First-principles data

At the r²SCAN level, the (0001) surface of Nb<sub>4</sub>SnBa<sub>6</sub>O<sub>18</sub> (space group R-3m, No. 166) (top layer Ba, then 3 O, from the bulk band edges) shows an electron affinity of 1.37 eV.

At the HSE level, the (10-10) surface of Mg2SeS (space group P3m1) (ending in MgS over MgSe, from the bulk band edges) shows an electron affinity of 2.76 eV.

According to r²SCAN, the (100) surface of Ir<sub>2</sub>La<sub>5</sub>O<sub>12</sub> (space group C2/m, No. 12) (top layer 2 La, then 4 O, from the bulk band edges) has an electron affinity of 2.03 eV.

At the HSE level, the (11-1) surface of Bi<sub>3</sub>AgS<sub>5</sub> (space group C2/m, No. 12) (top layer S, then BiS, from the bulk band edges) shows an electron affinity of 4.11 eV.

According to HSE, the (100) surface of BaS<sub>2</sub>C<sub>2</sub>N<sub>2</sub> (space group C2/c, No. 15) (top layer S, then C, from the bulk band edges) has an electron affinity of 2.19 eV.

At the HSE level, the (010) surface of DyCl3 (space group Cmcm) (ending in Cl over 2 Cl, from the bulk band edges) (remark: 4f levels left out) shows an electron affinity of 3.60 eV.

At the r²SCAN level, the (100) surface of BiY<sub>3</sub>O<sub>3</sub> (space group C2/m, No. 12) (top layer O, then YBi, from the bulk band edges) shows an electron affinity of 2.11 eV.

At the HSE level, the (010) surface of CdMg<sub>2</sub>Te<sub>3</sub> (space group Cc, No. 9) (top layer MgCdTe<sub>2</sub>, then Mg<sub>2</sub>Te<sub>2</sub>, from the bulk band edges) shows an electron affinity of 3.52 eV.